DFT results

1. SiP2 (silicon diphosphide), sheet: PBEsol electron affinity χ 4.20 eV
2. ZrSSe in Pnma, (010) surface, 5.8 Å film: PBEsol electron affinity χ 4.31 eV
3. Cs2LiCrBr6 in P-3m1, (10-10) surface, 19.3 Å film: PBEsol electron affinity χ 3.61 eV
4. hexagonal Li3As (lithium arsenide) in #194, (0001) surface plane, film thickness 15.6 Å: rev-vdW-DF2 electron affinity χ 2.21 eV
5. LiAlP2S6, Te_P defect in a sheet, 1 of 8 replaced: MS0 electron affinity χ 4.95 eV
6. monoclinic Cu2HgIn2S5 in #8, (010) surface plane, film thickness 5.9 Å: r2SCAN+rVV10 electron affinity χ 4.69 eV
7. rhombohedral SrMnF6 in #166, (11-20) surface plane, film thickness 3.6 Å: HISS electron affinity χ 5.09 eV
8. orthorhombic NaAgN2O4 in #43, (100) surface plane, film thickness 9.6 Å: PBEsol electron affinity χ 3.56 eV